DFT results

rhombohedral TiRu$_{3}$O$_{8}$ (space group R$\bar{3}$), neutral H in an interstitial position ($\mathrm{H_{i}}$), 24-atom cell, μ$_{i}$ = μ$_{i}$(pure element) by DFT-PBEsol -> defect formation energy -0.84 eV
trigonal In$_{2}$AlSb$_{3}$ (space group P3m1), neutral vacancy on the Sb sublattice ($\mathrm{V_{Sb}}$) (next to 3 Al and 1 In), 24-atom cell, μ$_{i}$ = μ$_{i}$(pure element) by DFT-PBEsol (remark: doubtful) -> defect formation energy 2.78 eV